{"compound": "bare Cu(111) surface", "system": "reaction SiH3(NiPr2) → SiH2(NiPr2)* + H* (SiH3(NiPr2) = (diisopropylamino)silane) at a full inhibitor layer of aniline (bound by aniline → C6H6N* + ½ H2; 5.4 per nm²), less one molecule per cell,, A = 1.48 nm² per cell", "method": "r2SCAN+rVV10", "remark": "not checked against measurements; from a constrained structure, not a true saddle", "TS energy relative to separated reactants [eV]": 1.69, "activation barrier from the adsorbed state [eV]": 2.08}